Computed values

Tutton salt Cs2Ni(SO4)2·6H2O by r2SCAN+U and HSE06 -> high-frequency dielectric constant 2.26, lattice contribution to the permittivity ε_latt 2.69, optical index n 1.50, birefringence magnitude 0.009, sub-bandgap reflectance 0.041, αel 25.3 Å³ per formula unit; vs measured: refractive index 1.5129 (at 589 nm, middle principal value, 298 K), size of the birefringence 0.0075 (monoclinic Tutton's salt, single crystal, at 589 nm)
Co1 F2 S6 in #2 by HSE06 hybrid DFT -> high-frequency dielectric constant 4.40, optical index n 2.10, birefringence magnitude 0.357, sub-bandgap reflectance 0.126, αel 20.4 Å³ per formula unit
MnIn2O4 in Fd-3m by r2SCAN+U and HSE06 -> high-frequency dielectric constant 3.88, lattice contribution to the permittivity ε_latt 5.91, optical index n 1.97, birefringence magnitude 0.000, sub-bandgap reflectance 0.107, αel 10.8 Å³ per formula unit
Ba2 C3 Cs2 O9 in #199 by HSE06 hybrid DFT -> high-frequency dielectric constant 2.58, optical index n 1.61, birefringence magnitude 0.000, sub-bandgap reflectance 0.054, αel 22.9 Å³ per formula unit
Ag1 Cr1 P2 Se6 in #5 by HSE06 hybrid DFT -> high-frequency dielectric constant 8.05, optical index n 2.84, birefringence magnitude 0.794, sub-bandgap reflectance 0.229, αel 39.0 Å³ per formula unit
BeP2 (beryllium diphosphide) in #14 by HSE06 hybrid DFT -> high-frequency dielectric constant 8.02, optical index n 2.83, birefringence magnitude 0.127, sub-bandgap reflectance 0.229, αel 8.16 Å³ per formula unit
palmierite-type barium phosphate by HSE06 hybrid DFT -> high-frequency dielectric constant 3.01, optical index n 1.73, birefringence magnitude 0.003, sub-bandgap reflectance 0.072, αel 18.3 Å³ per formula unit; vs measured: refractive index 1.514 (at 589 nm, least principal value)
Cd5 Se4 Te1 in #156 by r2SCAN and r2SCAN+rVV10 -> high-frequency dielectric constant 6.67, lattice contribution to the permittivity ε_latt 3.23, optical index n 2.58, birefringence magnitude 0.010, sub-bandgap reflectance 0.195, αel 46.2 Å³ per formula unit
Al1 Ga1 Te4 Zn1 in #82 by HSE06 hybrid DFT -> high-frequency dielectric constant 7.79, optical index n 2.79, birefringence magnitude 0.026, sub-bandgap reflectance 0.223, αel 35.1 Å³ per formula unit
LiErP4O12 in C2/c by r2SCAN meta-GGA -> high-frequency dielectric constant 2.61, lattice contribution to the permittivity ε_latt 3.69, optical index n 1.62, birefringence magnitude 0.022, sub-bandgap reflectance 0.055, αel 18.2 Å³ per formula unit
Mo1 O6 Sc2 V1 in #146 by HSE06 hybrid DFT -> high-frequency dielectric constant 5.08, optical index n 2.25, birefringence magnitude 0.029, sub-bandgap reflectance 0.148, αel 15.7 Å³ per formula unit
B1 Cu2 In1 Se4 in #82 by HSE06 hybrid DFT -> high-frequency dielectric constant 7.89, optical index n 2.81, birefringence magnitude 0.019, sub-bandgap reflectance 0.226, αel 27.4 Å³ per formula unit
SrCr(PO4)2 in C2/m by HSE06 hybrid DFT -> high-frequency dielectric constant 3.68, optical index n 1.92, birefringence magnitude 0.342, sub-bandgap reflectance 0.099, αel 16.7 Å³ per formula unit
ScWN3 in R3c by HSE06 hybrid DFT -> high-frequency dielectric constant 9.94, optical index n 3.15, birefringence magnitude 0.475, sub-bandgap reflectance 0.269, αel 10.3 Å³ per formula unit
Ba1 Cr2 S4 in #59 by HSE06 hybrid DFT -> high-frequency dielectric constant 6.24, optical index n 2.50, birefringence magnitude 0.363, sub-bandgap reflectance 0.184, αel 24.2 Å³ per formula unit
NiV2O6 in C2/c by r2SCAN+U and HSE06 -> high-frequency dielectric constant 4.09, lattice contribution to the permittivity ε_latt 4.43, optical index n 2.02, birefringence magnitude 0.090, sub-bandgap reflectance 0.114, αel 14.3 Å³ per formula unit